First-principles data

| Compound | Symmetry | System | Theory | Remark | Result |
|---|---|---|---|---|---|
| monoclinic scandium oxide | - | neutral V_Sc center, 4i site at (0.14, 0, 0.49), Sc-rich conditions | DFT (r2SCAN) | - | formation energy before relaxation 15.07 eV; net moment change 1 μB |
| Rb2ZnH4 | Pnma | Ba_Rb center, direct coordinates 0.02 0.25 0.18, Wyckoff symbol 4c | r2SCAN with HSE06 band edges | further charges may be stable | number of unpaired electrons in the +1 charge state 0.00; number of unpaired electrons in the 0 charge state 1 |
| InAl7N8 | Cm | V_N center, Wyckoff 4b, (x, y, z) = (0.03, 0.27, 0.19) | hybrid DFT (HSE06) | further charges may be stable | luminescence band width at 300 K for capture of a hole by the defect with charge 0 0.56 eV |
| V3PN | Cmcm | neutral v_N center, at the N-rich extreme | DFT (r2SCAN) | - | E_f 2.02 eV |
| Cd7ZnTe8 | F-43m | Ni_Zn center | r2SCAN+rVV10 with HSE06 band edges | - | zero-phonon line (ZPL) for hole capture at q = -1 1.12 eV; lattice relaxation energy for hole capture by the -1 charge state 0.13 eV; luminescence band maximum for radiative capture of a hole by the defect with charge -1 1.00 eV; luminescence band width at 300 K for capture of a hole by the defect with charge -1 0.19 eV |
| Cu2ZnGeTe3S | Cm | Al_Zn center, under the most favorable growth conditions for the defect | r2SCAN+rVV10 with HSE06 band edges | - | ΔHf (EF = E_VBM + Eg/2) 0.82 eV |
| BiInSeS2 | P2_1/m | - | r2SCAN+rVV10 | - | area-normalized exfoliation energy 38.8 meV/Å^2; energy cost per atom of exfoliating a layer 163 meV atom⁻¹; E_exf (unrelaxed layer) 51.5 meV/Å^2 |
| K2Au2SnS4 | P-1 | F_S center, 2i site at (0.21, 0.5, 0.26) | r2SCAN+rVV10 with HSE06 band edges | - | 300 K emission peak width (FWHM) for capture of a CBM electron by the 0 charge state 0.50 eV |
| CaF2 | Fm-3m | vacancy of Ca next to interstitial F | DFT (r2SCAN) | v_Ca–F_i(-3) may not be converged | binding energy of the complex (V_Ca²⁻ + F_i¹⁻ -> (V_Ca–F_i)³⁻, > 0 is attractive) -0.79 eV |
| SrCa2LaAu4(10-11) slab | R-3m | terminated by a half-occupied layer of Sr over Au | DFT (r2SCAN) | - | γ_surf 0.80 J/m² |
| MgAu2(001) slab | Cmcm | terminated by MgAu2 over MgAu2 | DFT (r2SCAN) | - | E_vac − EF 4.23 eV |
| Ge(TeO3)2(010) slab | P2_1/c | terminated by O over O, TeO and Ge, from the bulk band edges | DFT (r2SCAN) | - | IP 8.35 eV |